At the G0W0 from HSE06 level, DyAsTe (space group Pnma) (start: HSE06) (remark: 4f levels left out) shows a minimum direct G0W0 band gap (HSE06 starting point) of 0.78 eV and a difference between the lowest direct and fundamental band gaps (E_dir − Eg) from G₀W₀ on top of HSE06 of 0.09 eV.
According to G0W0 from HSE06, Hg4BeSe5 (space group I-4) (start: HSE06) has a minimum direct G0W0 band gap (HSE06 starting point) of 0.81 eV and a difference between the lowest direct and fundamental band gaps (E_dir − Eg) from G₀W₀ on top of HSE06 of 0.00 eV.
At the G0W0 from HSE06 level, AgZnGaS3 (space group Cm) (start: HSE06) shows a minimum direct G0W0 band gap (HSE06 starting point) of 2.41 eV and a difference between the lowest direct and fundamental band gaps (E_dir − Eg) from G₀W₀ on top of HSE06 of 0.04 eV.
According to G0W0 from HSE06, Bi3InTe6 (space group R3m) (start: HSE06) has a minimum direct G0W0 band gap (HSE06 starting point) of 1.03 eV and a difference between the lowest direct and fundamental band gaps (E_dir − Eg) from G₀W₀ on top of HSE06 of 0.45 eV.